Computed values

r2SCAN predicts that a defect pair of substitutional Si on the As site and H in an interstitial position (Si_As–H_i) in cubic BAs [F-43m] (most stable geometry for each charge state) (remark: the pair may not be bound; not checked against measurements) has a lowest principal value of the elastic dipole tensor for q = -2, E_F = E_VBM (positive = expansive) of 1.8 eV, a P_2 (principal elastic dipole components ordered P_1 ≤ P_2 ≤ P_3, positive = expansive), q = -2, E_F = E_VBM of 2.0 eV and a maximum eigenvalue of the elastic dipole tensor P_ij for q = -2 and E_F = E_VBM (positive = expansive) of 8.7 eV.

r2SCAN predicts that a defect pair of substitutional Sn on the Si site and a Si vacancy (Sn_Si–V_Si) in alpha-quartz SiO2 [P3_221] (most stable geometry for each charge state) (remark: depends on the cell's size; not checked against measurements) has an algebraically smallest eigenvalue of P_ij, the elastic dipole tensor, in the 0 charge state (positive if the crystal expands) of -13.2 eV, an intermediate eigenvalue of the elastic dipole tensor in charge state 0 (positive for lattice expansion) of 2.0 eV and a largest principal value of the elastic dipole tensor in charge state 0 (positive for lattice expansion) of 5.6 eV.